First-principles data

| Crystal | Space group | System | Method | Remark | Result |
|---|---|---|---|---|---|
| NaRa2O6I | Fm-3m | - | DFT-PBEsol | - | bulk modulus K 81 GPa |
| Y2AgAl7 | P-4m2 | - | OFR2 | - | density of electronic states g(E) within roughly 0.2 eV on either side of the Fermi level 0.364 states/eV per atom |
| CdZnGeSe4 | I-4 | uniaxial strain ∥ [100]: +2.4% | DFT (r2SCAN) | without LO-TO splitting | highest-frequency Γ mode without LO–TO splitting 279 cm⁻¹ |
| InB3N4 | P-43m | biaxially strained by -1% in the (111) plane | RS-DDH | - | calculated band gap 4.8 eV |